According to transition-state theory on optB88-vdW//r2SCAN+rVV10, bis(2,4-dimethylpentadienyl)ruthenium adsorbed on a full inhibitor layer of bis(dimethylamino)dimethylsilane (bound by SiMe2(NMe2)2 + H* → SiC4H12N* + C2H7N; 0.7 per nm²) on amorphous SiO2 with a methylated surface, used as a model of SiOCH, having 2.8 Si-CH3 and 1.4 OH per square nanometer (1.45 nm² cell, gas at 10 Pa) (remark: not checked against measurements; one patch of a glass that a learned potential made; the slab may have a lower form; with estimated vibrations) has a log10 θ_mol,eq (fractional, non-reactive) at 250 °C of -6.4.
At the transition-state theory on rev-vdW-DF2//r2SCAN+rVV10 level, butanethiol adsorbed on bare ruthenium(10-10) (0.92 nm² cell, gas at 10 Pa) (remark: this method missed its lab check on desorption; its electronic state is in doubt; r2SCAN+rVV10's magnetism here may be an artefact) shows a log10 θ_mol,eq (fractional, non-reactive) at 250 °C of 0.0.